## C14H28CoN2O16P4 (P-1, no. 2)
r2SCAN+rVV10 results
electron occupation of the 2p subshell per carbon atom: 2.9
band center ε_2p − E_VBM of occupied C states: -5.46 eV
electron occupation of the 3p subshell per phosphorus atom: 1.1
band center ε_3p − E_VBM of occupied P states: -7.36 eV
electron occupation of the 2p subshell per oxygen atom: 4.9
band center ε_2p − E_VBM of occupied O states: -5.20 eV